First-principles data

* gaseous MoSF3, name: trifluorosulfidomolybdenum: ωB97M-V//ωB97X-D3(BJ) cation energy change on optimisation from the neutral molecule's geometry -0.45 eV, E(anion, optimized) − E(anion, neutral geometry) -0.56 eV
* a-HfO2, one Kr atom, at the bottleneck of one cell, in a ring of 6 Hf and 6 O atoms, centered 0.51 Å from the nearest atom of the unperturbed glass, shortest contact Kr–Hf 2.55 Å: transition-state theory on r2SCAN+rVV10 (remark: not checked against measurements; a learned potential made the glass; bonds of the glass change; one of the path's saddles is unconfirmed, so the barrier may be too low; a lower path may be missing; uncertain by an order of magnitude or more; a real film may be far more permeable) log10 P at 25 °C for that cell (dilute-gas permeability P in mol/(m·s·Pa)) -123.2, log10 P at 200 °C for that cell (dilute-gas permeability P in mol/(m·s·Pa)) -83.0, log10 P at 400 °C for that cell (dilute-gas permeability P in mol/(m·s·Pa)) -62.6
* polar Pca2₁ HfO2 with cation-site Ta and anion-site N fractions of 12.5% and 6.25% respectively, zero external stress, single Hf28Ta4O60N4 SQS cell, concerted ferroelectric switching by O migration across the cation layers via Pbcm: r2SCAN+rVV10 transition-state cell volume normalized per cation site 32.33 Å³, calculated E_g (at the transition state) 3.52 eV
* c-boron nitride, O_N, most favourable atomic arrangement for each defect charge: DD-r2SCAN (remark: not checked against measurements) isotropic elastic dipole in charge state +1 with the Fermi level at the VBM (positive for lattice expansion) 0.9 eV
* bare bixbyite In2O3(111), reaction HfCl4 → HfCl3* + Cl* (dissociative adsorption), cell cross-section 1.78 nm² parallel to the surface: r2SCAN+rVV10 (remark: other bonds change too) ZPE(TS) − ZPE(initial state of the path) 0.00 eV, change in the transition-state energy on including ZPE, versus separated reactants 0.02 eV, zero-point vibrational contribution to ΔE_ads in the pre-reaction state 0.02 eV, change in the product's energy relative to the separated reactants on including ZPE 0.02 eV
* layered hexagonal (held flat) GaN with Yb on 33.3% of the cation sites, stress-free, one quasi-random Ga32Yb16N48 cell: r2SCAN+rVV10 effective number of nearest neighbors of Ga 3.7, average bond length of Ga 1.993 angstrom, effective number of nearest neighbors of Yb 4.7, average bond length of Yb 2.222 angstrom, effective number of nearest neighbors of N 3.8, average bond length of N 2.053 angstrom
* the reaction CHNH2* → CNH2* + H* on W(110): rev-vdW-DF2 C–H distance in the transition state, breaking bond 1.60 angstrom, magnitude of the imaginary frequency at the transition state in the rigid-slab approximation 861 cm⁻¹, net atomic Bader charges summed over the adsorbate in the transition state -0.91 e, zero-point energy contribution to the forward activation barrier -0.10 eV
* an extra Sn atom in amorphous SiO2, charge 0, mean over cells' lowest sites: HSE06 on r2SCAN geometries (remark: not checked against measurements; a learned potential made the glass) E_sol vs. isolated Sn atom -0.41 eV
* neutral Ga–Sb bond hydrolysis in GaCl2(H2O)–SbH2 (GaSb cluster model) in water, 3 extra explicit H2O, pure water, hydrolysis reaction: LC-ωPBE-D3(BJ)/SMD//B3LYP-D4 (remark: this method missed its lab check; includes the metal's uptake of water; the metal may hold too few waters) Gibbs energy change ΔG for forming the prereaction complex from the separated reactants at 25 °C -5.7 kJ/mol, G_rel of the first TS (H transfer) at 25 °C, referenced to the free reactants 72.3 kJ/mol, ΔG(separated reactants → intermediate) at 25 °C (bond intact, no new groups on the metal other than aqua ligands) 38.6 kJ/mol, relative free energy of TS2 at 25 °C (Ga-Sb cleavage, separated reactants taken as zero) 59.7 kJ/mol, ΔG of the product complex vs. separated reactants (25 °C) 2.4 kJ/mol
* α-cristobalite SiO2(101) surface with a single-silanol density of 4.9 nm⁻², reaction O-Ru(C5H5)(CO)2* + H2O → O-Ru(OH)(CO)2* + CpH (co-reactant's ligand exchange; following O-H* + RuCpEt(CO)2 → O-Ru(C5H5)(CO)2* + C2H6; the grafted Ru is bonded to one O of the surface), cell cross-section 1.63 nm² parallel to the surface: rev-vdW-DF2//r2SCAN+rVV10 (remark: r2SCAN+rVV10 missed its lab check on barriers) activation barrier from the adsorbed state 1.61 eV, apparent activation energy (TS relative to the separated reactants) 0.98 eV, reverse barrier from the adsorbed products 0.39 eV, energetic span of the reaction path, desorption included (largest rise from any state to a later one) 2.89 eV
* a 3-atom Ru cluster on Mo(110), lowest form found, unreacted with the surface: PBEsol (remark: the same calculation in r2SCAN+rVV10 missed its lab check) cluster binding energy per atom vs. separated adatoms on the surface (positive = bound) 0.09 eV, energy to remove one atom from the cluster as an isolated adatom 0.24 eV, excess energy per atom relative to the bulk metal 0.48 eV, E_bind per atom, free-atom reference (positive = stable) 7.29 eV
* amorphous Ga-Zn mixed oxide with a molar Ga-to-Zn ratio of 1:1, H atom (neighbours Ga at 1.70 Å (which has 3 O), Ga at 1.75 Å (2 O); nearest O at 2.72 and 2.80 Å) at an O vacancy holding one H (charge 0; as H on metal; the missing O was bonded to 2 Ga and 1 Zn; nearest metals Ga at 1.6 Å, Ga at 1.9 Å, Zn at 2.5 Å, Zn at 3.0 Å and Zn at 3.3 Å): HSE06 on r2SCAN geometries (remark: not checked against measurements; a learned potential made the glass; this form is never the stable one in HSE06) ¹H a_iso 112 MHz, principal value of A(¹H) with the smallest magnitude 105 MHz, principal value of A(¹H) with the second-largest magnitude 107 MHz, largest-magnitude eigenvalue of the ¹H hyperfine matrix 125 MHz
* amorphous Al2O3 on amorphous InGaZnO4, Zn atom (bonded to 4 O at 2.02 to 2.13 Å; 3.7 Å from the defect's centre; 1.9 Å into the amorphous InGaZnO4 from the interface) at C on O's site with added H (charge +4; spin moment 1 μB; 0.4 Å into the amorphous InGaZnO4 from the interface) in a stack: HSE06 (remark: one small model of the interface; includes a wider rearrangement of the stack; atoms move off their sites; a lower structure may be missing) ground-state intrinsic atomic orbital (IAO) charge on the zinc atom 1.47 e
* gas-phase dissociative electron attachment e⁻ + TaF5(NCMe) → TaF5⁻ + MeCN, NCMe: acetonitrile: r2SCAN-D4//ωB97X-D3(BJ) (remark: not checked against measurements) thermochemical onset at 0 K -0.07 eV
* gas-phase reaction In(NMe2)2 → In(NMe2) + NMe2: a collision-limit estimate on CCSD(T)//PBE0-D3(BJ) (remark: not checked against measurements; the program warned about an electronic state) upper-bound log10 k(p→∞) at 200 °C, with k in s⁻¹ 12.1
* gas-phase reaction Si(NMe2)3(OiPr) → SiH(NMe2)3 + Me2CO: PBE0-D3(BJ) (remark: not checked against measurements) reaction enthalpy at 298 K 169.3 kJ/mol, ΔrS(298 K, 1 bar) 194 J/(mol K)
* Ru(0001) surface covered by disordered RuO2 with 3.8 OH/nm² (Ru native-oxide model), reaction O-H* + Hf(NMe2)4 → O-Hf(NMe2)3* + HNMe2 (Hf(NMe2)4 = tetrakis(dimethylamido)hafnium) at a full inhibitor layer of acetic acid (bound by AcOH + OH* → C2H3O2* + H2O; 3.8 per nm²), less one molecule per cell,, cell footprint 1.57 nm²: rev-vdW-DF2//r2SCAN+rVV10 (remark: not checked against measurements; its electronic state is in doubt; one patch of a glass that a learned potential made; other bonds change too; the reference layer relaxed to a lower form) reaction energy from the separated reactants to the adsorbed products -1.85 eV, reaction energy between isolated reactants and isolated products -2.17 eV
* hydroxylated m-ZrO2(-111) with 4.5 bridging OH groups per nm², reaction O-H* + (O)2Zr(NMe2)2* → (O)3Zr(NMe2)* + HNMe2 (later ligand exchange; following O-H* + Zr(NMe2)4 → O-Zr(NMe2)3* + HNMe2 and then O-H* + O-Zr(NMe2)3* → (O)2Zr(NMe2)2* + HNMe2; the grafted Zr is bonded to four O of the surface), cell cross-section 1.33 nm² parallel to the surface: transition-state theory on r2SCAN+rVV10 (remark: this method missed its lab check on barriers; may be largely strain; the products lie above the transition state) log10 of the rate constant in s⁻¹ from an intermediate at 100 °C 4.0, log10 of the rate constant in s⁻¹ from an intermediate at 200 °C 5.8, log10 of the rate constant in s⁻¹ from an intermediate at 300 °C 6.9, log10 of the rate constant in s⁻¹ from an intermediate at 400 °C 7.7
* OH-terminated amorphous Al2O3 (7.2 OH nm⁻²), C atom (bonded to H and 2 C, and to Al of the surface) of intact adsorbed MgCp2, adsorbed at a surface density of 0.90 × 10¹⁴ per cm²: r2SCAN on r2SCAN+rVV10 geometries (remark: one small patch, and a learned potential made the glass; the surface is metastable, as it has a lower form; partly dissociated, with a bond stretched by over 18%; a bond of the surface opens) atoms-in-molecules (AIM) charge on C in the ground state -0.52 e, Bader atomic charge q(C) in the core-hole final state, hole charge counted -1.38 e, number of electrons gained by the adsorbate on core-hole formation from Bader analysis, which overestimates the charge transfer 0.15
* native copper oxide modeled as Cu2O(100) with 5.6 bridging OH nm⁻², MoCl5 adsorbed on a full inhibitor layer of butylphosphonic acid (bound by BuPO3H2 + OH* → PC4H10O3* + H2O; 5.6 per nm²), less one molecule per cell,, cell footprint 1.43 nm²: transition-state theory on optB88-vdW//r2SCAN+rVV10 (remark: not checked against measurements; its electronic state is in doubt; the adsorbed precursor is ionized, so this holds only at about one per cell; the reference layer relaxed to a lower form; with estimated vibrations) Arrhenius activation energy of molecular desorption at 400 °C 1.12 eV, log10 of the molecular desorption rate constant in s⁻¹ at 250 °C 5.5, log10 of the molecular desorption rate constant in s⁻¹ at 400 °C 8.0, log10 of the molecular desorption rate constant in s⁻¹ at 550 °C 9.5
* copper (Cu) in Fm-3m, no. 225, [001]-oriented step edge on the (110) face, unreconstructed, monatomic step, from vicinal (430), terrace width 8.8 Å: PBEsol step relaxation energy per period (unrelaxed minus relaxed) 6 meV, number of missing neighbors within 3.03 Å per step period, in excess of those of the terraces 1, unit cell length along the step edge 3.57 angstrom, step height 1.26 angstrom
* H-covered Si(001)-2×1, reaction PH3(g) + H* → PH2* + H2(g) (exchange with a surface group; the two bonds swap partners) at a surface Ge atom next to Si, 2.36 nm² cell: ωB97M-V//r2SCAN+rVV10 (remark: not checked against measurements) ΔE_ads before reaction (negative if bound) -0.28 eV, energy of the separated products relative to the separated reactants -0.24 eV, ΔE_rxn from the separated reactants to the adsorbed products, prior to desorption -0.29 eV, desorption energy of the gas-phase product 0.04 eV
* TiN(001)/a-HfO2/TiN(001) MIM structure with 5.2 added oxygen atoms per nm², O atom (bonded to 2 Ti at 1.85 to 2.08 Å and 1 Hf at 2.06 Å; 2.4 Å from the defect's centre; 1.5 Å outside the electrode's outer plane) at interstitial F (2.5 Å into the amorphous HfO2 from the electrode's outer plane) in a stack: r2SCAN ΔSCF (remark: atoms' shifts narrowly missed their lab check; one small model of the interface; the stack has a lower, rebuilt form; includes a wider rearrangement of the stack; atoms move off their sites; the shift's zero is unsure by a few tenths of an eV) O 1s BE shift (reference: mean peak position in defect-free amorphous HfO2, 3–5.5 Å from the metal) -0.73 eV
* dissociative ionization of gaseous YI2(OH) to YI2⁺ + OH + 2e⁻ by electron impact: PBE0-D3(BJ)//ωB97X-D3(BJ) (remark: not checked against measurements) thermochemical onset at 0 K 11.89 eV
* LiBi in P4/mmm, no. 123: TASK (remark: not checked against measurements) Sharvin conductance per unit area through the (001) plane 0.397 ×10¹⁵ S/m², Sharvin conductance per unit area through the (100) plane 0.771 ×10¹⁵ S/m², Sharvin conductance per unit area through the (110) plane 0.871 ×10¹⁵ S/m², Sharvin conductance per unit area through the (101) plane 0.701 ×10¹⁵ S/m², Sharvin conductance per unit area through the (111) plane 0.832 ×10¹⁵ S/m², orientation-averaged ballistic conductance per unit area 0.740 ×10¹⁵ S/m²
* amorphous In-Ga-Zn oxide (In:Ga:Zn = 3:1:2), O atom (neighbours Ga at 1.87 Å (which has 4 O), In at 2.17 Å (5 O), In at 2.17 Å (5 O); 2.91 Å from the defect) at an O vacancy (charge +2; the missing O was bonded to 1 In, 1 Ga and 2 Zn; nearest metals Zn at 2.3 Å, In at 2.7 Å, Zn at 2.7 Å, Ga at 2.9 Å and Ga at 3.3 Å): r2SCAN (remark: not checked against measurements; a learned potential made the glass; without the cell's charged background, about 0.2 eV higher per unit of positive charge; with the core hole its sign may differ) initial-state O 1s core-level binding energy shift relative to the O average in the defect-free film 0.22 eV, initial-state ΔBE(O 1s) vs. the same atom without the defect 0.38 eV
* RuAl in Pm-3m, Ta on Ru's site at the top of the slip by [001] on (110): RPBE on r2SCAN geometries (remark: not checked against measurements; the straight path's top, though a path that relaxes sideways is lower) segregation energy at the site closest to the fault plane (negative = bound) -0.060 eV, segregation energy at the lowest-energy site near the fault (negative = bound) -0.110 eV
* the gas-phase reaction VCp2 → VCp + Cp: a collision-limit estimate on PBE0-D3(BJ) (remark: not checked against measurements) upper-bound log10 k(p→∞) at 200 °C, with k in s⁻¹ -33.1, upper-bound log10 k(p→∞) at 300 °C, with k in s⁻¹ -23.7, upper-bound log10 k(p→∞) at 400 °C, with k in s⁻¹ -17.2
* the reaction Ru(cyclo[CCHCHCHCHCH])(chd)* → Ru(chd)* + cyclo[CCHCHCHCHCH]* on Ru(10-11), chd: 1,3-cyclohexadiene: harmonic transition-state theory on rev-vdW-DF2 (remark: this method missed its lab check on barriers) decadic logarithm of the forward rate coefficient in s⁻¹ at 200 °C 6.4, decadic logarithm of the forward rate coefficient in s⁻¹ at 300 °C 7.6, decadic logarithm of the forward rate coefficient in s⁻¹ at 400 °C 8.4, 300 °C reverse rate constant per site at unit coverages, log10(k/s⁻¹) 5.6
* interstitial O in amorphous In-Ga-Zn oxide (In:Ga:Zn = 4:1:1), at a site where it rests at charge 0 as a peroxide ion, with O bonded to Zn at 2.08 Å, In at 2.16 Å, and O bonded to In at 2.18 Å, In at 2.31 Å, Zn at 2.36 Å, Fermi level at the conduction band minimum, against ½O2: HISS (remark: a learned potential made the glass; not checked against measurements, and a related check on crystals missed; one site in one model) formation energy at charge 0 0.51 eV, formation energy at charge -2 -1.23 eV
* gaseous Ru(CO)3(NH3), name: amminetricarbonylruthenium: binary-encounter-Bethe (BEB) theory on Hartree-Fock orbitals with an ωB97M-V threshold (remark: not checked against measurements; Hartree-Fock's electronic state may differ from DFT's) maximum total electron ionization cross section σ_max 17.2 Å², peak position of the electron-impact ionization cross section 85 eV
* amorphous Ga-Zn oxide (Ga:Zn = 2:1), Ga atom (neighbours O at 1.84, 1.88, 1.90 and 1.92 Å; nearest metal Ga at 3.02 Å; 6.54 Å from the defect) at an O vacancy (charge +1; the missing O was bonded to 3 Ga; nearest metals Ga at 1.5 Å, Ga at 2.2 Å, Ga at 2.6 Å, Zn at 3.3 Å and Ga at 3.3 Å): r2SCAN (remark: a learned potential made the glass; this form is never the stable one in HSE06) integrated s spin density within the atom's PAW sphere 0.008 electrons, on-site p spin magnetisation within the PAW radius 0.007 electrons, local d spin magnetization in the PAW sphere 0.001 electrons